Simulation summary

## Sc2ZrIr2 (P-3m1, #164)
r2SCAN results
shortest Zr–Ir distance: 2.75 Å
shortest Sc–Ir distance: 2.80 Å

## Sc4Co3Ir (Pmmm, #47)
r2SCAN results
magnetic moment: 0.00 Bohr magnetons per atom

## Ag3(PO4)2 (P1, #1)
r2SCAN results
mean atomic volume: 14.6 Å^3/atom

## Hf3FeRu2 (P4/mmm, #123)
r2SCAN results
mean Hf Bader volume: 13.2 Å^3
mean Fe Bader volume: 17.2 Å^3
mean Ru Bader volume: 20.8 Å^3

## CaSc2O4 (calcium scandate) (Pnma, #62)
r2SCAN results
elastic stiffness constant C44: 95.5 GPa
elastic stiffness constant C55: 81.8 GPa
elastic stiffness constant C66: 77.4 GPa

## Pd2InGa5 (Immm, #71)
r2SCAN results
partial DOS of Pd 4d states at EF per eV and Pd atom: 0.19
partial DOS of In 5s states at EF per eV and In atom: 0.12
partial DOS of In 5p states at EF per eV and In atom: 0.28
partial DOS of Ga 4s states at EF per eV and Ga atom: 0.099
partial DOS of Ga 4p states at EF per eV and Ga atom: 0.25

## Rb2CdSnTe4 (I-42m, #121)
r²SCAN+rVV10 results
energy above hull (E_hull): 0.0 meV per atom
atomization energy per atom: 2.86 eV atom⁻¹
theoretical density: 5.28 g/cm³
ΔHf (incl. SOC): -0.795 eV atom⁻¹

## La6InSi2 (Immm, #71)
r2SCAN results
mean La Bader volume: 30.2 Å^3
mean In Bader volume: 44.2 Å^3
mean Si Bader volume: 29.1 Å^3

## Y2InAl (P4/mmm, #123)
r2SCAN results
bulk modulus: 64 GPa

## Zr2SbAs (P63/mmc, #194)
r2SCAN results
elastic stiffness constant C11: 166 GPa
elastic stiffness constant C12: 75.8 GPa
elastic stiffness constant C13: 88.5 GPa
elastic stiffness constant C33: 186 GPa
elastic stiffness constant C44: 107 GPa

## Ta2NbTe6 (C2/m, #12)
r²SCAN+rVV10 results
real part of the dielectric function at 633 nm: 7.7
imaginary dielectric function ε2(633 nm): 12

## LiAg2ZnCl6 (P1, #1)
r2SCAN results
CIELAB lightness: 39
redness (a*): 5
CIELAB yellow-blue coordinate b*: 14
C*ab: 15

## Ra3CaPb2O6 (P-3m1, #164)
r2SCAN results
me* (DOS): 1.0 m_0
conduction band effective density of states Nc at room temperature: 2.5e+19 cm⁻³
energy offset of the second conduction band from the first: 1.74 eV
hole effective mass: 2.5 m_0
mdh*: 3.9 m_0
effective density of states in the valence band at room temperature: 1.9e+20 cm⁻³

## ScAlN2 (Pmc21, #26)
r2SCAN results
electric field gradient Vzz at Sc: 2.90 ×10²¹ V/m²
EFG asymmetry parameter η at the Sc site: 0.96
magnitude of the Sc quadrupole coupling constant: 15.4 MHz
highest pure quadrupole resonance frequency of scandium: 2.98 MHz
electric field gradient Vzz at Al: 0.73 ×10²¹ V/m²
EFG asymmetry parameter η at the Al site: 0.89

## olivine-type CaMnSiO4
HSE06 results
theoretical minimum direct band gap: 4.25 eV

## Sn2MoF8 (P-1)
r²SCAN+U+rVV10 results
abs(m_spin) on Mo (SOC): 1.09 μ_B
total spin magnetization with SOC: 2.00 μB per formula unit